DFT results

When intermetallic TaMoCo6 in P4/mmm, No. 123 (biaxial ε∥ = +1.5%, (001) plane) is calculated with MACE-MPA-0 (machine-learned potential), the energy relative to the unstrained cell is 5.753 meV/atom and the mean in-plane stress, positive in tension is 4.924 GPa.